## gaseous Mo(CO)2(NH3), name: amminedicarbonylmolybdenum
ωB97M-V//ωB97X-D3(BJ) results
remark: not checked against measurements
VDE of the anion: 0.59 eV

## the gas-phase ligand exchange Co(CH2CHCH2)(CO)3 + SiH2Cl2 → CoH(CO)3 + SiHCl2CH2CHCH2
r2SCAN-D4//ωB97X-D3(BJ) results
remark: not checked against measurements
enthalpy of reaction at 298 K: 79.6 kJ mol⁻¹